Computed values

Within LDA, AgAlP₂Se₅S (space group P1, #1) is found to have an atomic volume of 22.0 Å³/atom.
TiGeO4 (space group I-4m2) (-1.2% biaxial strain in the (110) plane) was studied in SG4, where its atomic volume equals 10.9 Å³/atom.
CuGeAs₂ (space group I4̄2d, #122) was studied in PET-OMAD-S (machine-learned potential), where its atomic volume equals 21.1 Å³/atom.
In₆NP₄As (space group R3, #146) (+1% isotropic strain within the (0001) plane) was studied in LDA, where its atomic volume equals 23.6 Å³/atom.